1. Zr2ZnC (P63/mmc): GGA-PBEsol volume 16.6 Å³ per atom